{"compound": "ordered In₀.₅Ga₀.₅S(100) surface", "space_group": "P2₁/m", "system": "12.7 Å film", "method": "HISS", "remark": "doubtful: it includes the strain energy of another functional's geometry", "E_surf [J/m^2]": 0.1}
{"compound": "Ta3W3B4", "space_group": "C2", "system": "neutral B vacancy (site 2 of 3), 30-atom cell", "method": "DFT-r2SCAN", "maximum host-atom displacement [Å]": 0.059}